Simulation summary

1. AlBNP (P3m1), (11-20) surface, 9.5 Å film: r2SCAN E_surf 1.38 J/m^2
2. orthorhombic YSc2In2N5 (Imm2, no. 44), (010) surface, t_film = 4.6 Å: r²SCAN+rVV10 E_surf 1.23 J/m^2
3. NiFe (R-3m), (10-10) surface, 3.6 Å film: MACE-MPA-0 (machine-learned potential) E_surf 2.13 J/m^2
4. marcasite-type osmium diphosphide, (010) surface, t_film = 11.8 Å: PET-MAD-S 1.6 (machine-learned potential) E_surf 2.22 J/m^2
5. rhombohedral TlAlSSe (R3m, no. 160), (11-20) surface, t_film = 5.5 Å: PET-OMAD-S (machine-learned potential) E_surf 0.30 J/m^2
6. B1 magnesia, (001) surface, t_film = 10.5 Å: rigid-ion Morse (force field) E_surf 1.11 J/m^2 [experiment: surface energy = 1.2 J/m² (rock-salt, (001) face)]
7. rhombohedral CSi3 (R3m, no. 160), (11-20) surface, t_film = 6.7 Å: PBE (remark: doubtful: it includes the strain energy of another functional's geometry) E_surf 0.96 J/m^2
8. tetragonal CsTlClI (P4mm, no. 99), (110) surface, t_film = 10.2 Å: MACE-MPA-0+D3(BJ) (machine-learned potential) E_surf 0.17 J/m^2
9. rhombohedral Ti2CN (R-3m, no. 166), (11-20) surface, t_film = 6.0 Å: r2SCAN E_surf 3.39 J/m^2
10. trigonal InAl2As3 (P3m1, no. 156), (11-20) surface, t_film = 8.2 Å: PBE (remark: doubtful: it includes the strain energy of another functional's geometry) E_surf 0.56 J/m^2
11. tetragonal ThRu2Ge2 (I4/mmm, no. 139), (100) surface, t_film = 6.4 Å: MACE-MPA-0 (machine-learned potential) E_surf 1.62 J/m^2
12. monoclinic niobium diarsenide (C2/m, no. 12), (100) surface, t_film = 12.3 Å: PBE E_surf 1.41 J/m^2
13. NaFeAs (P4/nmm), (100) surface, 9.7 Å film: PET-MAD-S 1.6 (machine-learned potential) E_surf 1.16 J/m^2
14. rhombohedral LaOF (R-3m), (0001) surface, 13.4 Å film: SevenNet-0 (machine-learned potential) E_surf 0.81 J/m^2
15. NaAlO2 (Pna21), (010) surface, 3.5 Å film: PBEsol (remark: doubtful: it includes the strain energy of another functional's geometry) E_surf 1.43 J/m^2
16. trigonal AlBN2 (P3m1, no. 156), (11-20) surface, t_film = 5.7 Å: PBE E_surf 0.02 J/m^2
17. monoclinic GaAl5 (C2/m, no. 12), (100) surface, t_film = 6.0 Å: PBE (remark: doubtful: it includes the strain energy of another functional's geometry) E_surf 0.93 J/m^2
18. titania-II, (001) surface, t_film = 4.9 Å: MACE-MPA-0 (machine-learned potential) E_surf 0.66 J/m^2 [experiment: TiO2 (rutile, P42/mnm): mean surface energy = 2.2 J/m² (surface enthalpy)]
19. monoclinic NiCuAl2 (Cm, no. 8), (010) surface, t_film = 4.4 Å: BLYP (remark: doubtful: it includes the strain energy of another functional's geometry) E_surf 1.28 J/m^2
20. cubic YTh3 (Pm-3m, no. 221), (111) surface, t_film = 11.5 Å: r2SCAN E_surf 1.00 J/m^2
21. tetragonal NaAlGe (P4/nmm, no. 129), (100) surface, t_film = 6.3 Å: PBE E_surf 0.60 J/m^2
22. NiAs-type BiNi (P63/mmc), (10-10) surface, 10.7 Å film: PBEsol E_surf 0.87 J/m^2
23. monoclinic CSi2 (C2/m, no. 12), (010) surface, t_film = 8.1 Å: PBE E_surf 1.37 J/m^2
24. GeSiN2O (P21), (100) surface, 14.4 Å film: LDA (remark: doubtful: it includes the strain energy of another functional's geometry) E_surf 1.84 J/m^2